DFT results

r2SCAN predicts that moganite-type AlPO4 has a calculated band gap of 6.53 eV. Measurements on AlPO4 (phase not stated) find an optical gap of 8.1 eV. r2SCAN gives YRhGa3Ge (I4mm) a calculated band gap of 0.00 eV. HSE06 gives trigonal PtSeS (P3m1, No. 156) a calculated band gap of 0.68 eV. r2SCAN predicts that tetragonal V54O (P-4m2, No. 115) (spin-unpolarized) has a calculated band gap of 0.00 eV.